DFT results

| formula | theory | remark | lg(kf/s⁻¹) at 200 °C, site-normalised, unit coverages | lg(kf/s⁻¹) at 300 °C, site-normalised, unit coverages | lg(kf/s⁻¹) at 400 °C, site-normalised, unit coverages | 300 °C reverse rate constant per site at unit coverages, log10(k/s⁻¹) |
|---|---|---|---|---|---|---|
| step from cyclo[C(CHCH)CHCHCHCHCH]* and O* (initial state) to cyclo[C(CHC)CHCHCHCHCH]* and OH* (final state) on the Mo(111) facet | harmonic transition-state theory on rev-vdW-DF2 | this method missed its lab check on barriers | 7.4 | 8.5 | 9.2 | 9.2 |
| surface reaction CH3C(C)C(CH)CH2(ads) + O(ads) → CH3C(C)C(C)CH2(ads) + OH(ads) on Ru(10-15) | harmonic transition-state theory on optB88-vdW//rev-vdW-DF2 | the same calculation in rev-vdW-DF2 missed its lab check on barriers | -1.1 | 1.3 | 3.0 | -2.6 |